Calculated properties

[PBEsol ΔSCF on r²SCAN+rVV10 geometries] clean m-ZrO2(-111), surface Zr atom (bonded to 6 O, and to N of the adsorbate; 0.8 Å below the adsorbate-free surface's top heavy atom; one of 2 alike) beside intact adsorbed Ta(NMe2)5, surface coverage 0.75 nm⁻² (remark: its lab check passed, but had no case like this; partly dissociated, with a bond stretched by over 18%; less sure for a transition metal in a compound): zirconium 3d5/2 core-electron binding energy shift (ΔCEBE) from the same level in the substrate = -0.17 eV
[PBEsol ΔSCF on r²SCAN+rVV10 geometries] clean β-Si3N4(0001) surface, Zr atom (bonded to 4 N, and to 3 N of the surface) of intact adsorbed Zr(NEtMe)4, surface coverage 0.67 nm⁻² (remark: not checked against measurements; the surface is metastable, as it has a lower form; partly dissociated, with a bond stretched by over 18%; less sure for a transition metal in a compound): core-level Zr 3d5/2 binding-energy shift (relative to Zr bonded to 4 N in gaseous Zr(NEtMe)4) = 1.87 eV
[r²SCAN ΔSCF on r²SCAN+rVV10 geometries] clean m-HfO2(-111), Zr atom (bonded to 4 N, and to 2 O of the surface) of intact adsorbed Zr(NMe2)4, surface coverage 0.76 nm⁻² (remark: not checked against measurements; less sure for a transition metal in a compound): ΔBE(Zr 3d5/2) relative to Zr bonded to 4 N in gas-phase Zr(NMe2)4 = 0.57 eV, initial-state part of the Zr 3d5/2 shift (relative to Zr bonded to 4 N in gaseous Zr(NMe2)4) = 1.44 eV, final-state (screening) part of the Zr 3d5/2 shift (relative to Zr bonded to 4 N in gaseous Zr(NMe2)4) = -0.87 eV
[r²SCAN ΔSCF on r²SCAN+rVV10 geometries] TiO2(001) (anatase, hydroxylated, terminal OH at 4.7 nm⁻²), Zr atom (in Cl3Zr; bonded to 3 Cl, and to 2 O of the surface) of the adsorbed product of the step O-H* + ZrCl4 → O-ZrCl3* + HCl, surface coverage 0.78 nm⁻² (remark: not checked against measurements; the real surface's full reconstruction is left out; the product may have lower forms; less sure for a transition metal in a compound): XPS chemical shift of Zr 3d5/2 vs. Zr bonded to 4 Cl in ZrCl4(g) = -1.69 eV, initial-state contribution to the Zr 3d5/2 core-level shift relative to Zr bonded to 4 Cl in gas-phase ZrCl4 = -0.57 eV, final-state contribution to the Zr 3d5/2 core-level shift relative to Zr bonded to 4 Cl in gas-phase ZrCl4 = -1.12 eV